Calculated properties

Task: estimate the rev-vdW-DF2//r2SCAN+rVV10 result for NF3 adsorbed on Si(100)-(2×1) with one OH and one H per dimer, all OH on the same side of the row (coverage 0.85 per nm², reacted: split into N (on Si) and 3 × F (on Si), 3 F-N bonds opened) (remark: not checked against measurements; other products may be lower).
Answer: reactive adsorption energy from the gas (negative if exothermic) -9.83 eV

Task: estimate the r2SCAN+rVV10 result for 3-hexyne adsorbed on α-cristobalite SiO2(101) with 2.4 OSiMe3 and 2.4 OH per nm² (coverage 0.61 per nm², reacted: C7H13 (with CH3 from the surface, on Si)) (remark: not checked against measurements; one of several forms of this termination; other products may be lower).
Answer: reactive adsorption energy from the gas (negative if exothermic) -1.62 eV